Computed values

* FePt (R-3m): WC net spin moment 1.60 Bohr magnetons per atom; vs lab value: FePt (L1_0, P4/mmm): saturation moment per atom 1.7 μB (approximate value, magnetometry)
* Zr2Ti2Mg3Cd (I4mm), Ta_Zr defect (site 2 of 2), 10% Ta: GGA-PBEsol density of states N(E) averaged over approximately E_F ± 0.4 eV 0.728 states/eV per atom
* Fe5Co (Cmmm), (010) surface plane, 6.0 Å film: r²SCAN workfunction 4.89 eV
* AgSO3F (C2/m), sheet, 1 layer: HSE06@PBE ionization potential (IP) 8.10 eV
* alpha-quartz SiO2 (P3221), (0001) surface, 5.5 Å film: HSE06@PBE EA 4.21 eV; vs lab value: SiO2 (amorphous): electron affinity 0.9 eV (300 K, approximate)
* Ta2O5 (Cm), V_O^{×} defect (site 8 of 11), 42-atom cell: DFT-LDA calculated energy gap between occupied and unoccupied states 1.352 eV
* Ti2Pt2GeSi (R3m): GGA-PBEsol bulk modulus K 173 GPa
* WMn2Sn (Fm-3m), (110) surface, 6.5 Å film: PET-OMat-S (machine-learned potential) specific surface energy 1.71 J/m^2